With DFT-LDA, we obtain for a (001)-oriented Sn2CuAu surface (space group Pnnm, #58) (6.4 Å film) a workfunction of 4.58 eV.
Calculations on a (100)-oriented ordered Si0.5Ge0.5 surface (space group C2/m, #12) (11.9 Å film, hydrogen-capped) with GGA-PBE yield an E_vac − E_CBM of 3.52 eV.